DFT results

r2SCAN gives BaGe8In2N14Pb (space group P3, #143) a density of 6.70 g/cm³, an energy above competing phases of 40 meV/atom and a cohesive energy of 4.34 eV/atom.